With PET-OMat-S (machine-learned potential), we obtain for KBaAs in F4̄3m a heat of formation of -0.76 eV atom⁻¹.
With DFT (r2SCAN), we obtain for Na2CdO2 in I4/mmm a heat of formation of -1.29 eV atom⁻¹.
Calculations on La₃C in R3̄m with DFT (PBEsol) yield a heat of formation of -0.01 eV atom⁻¹.
With r²SCAN+D3(BJ), we obtain for NbSnSSe₃ in P3m1 a heat of formation of -0.59 eV atom⁻¹.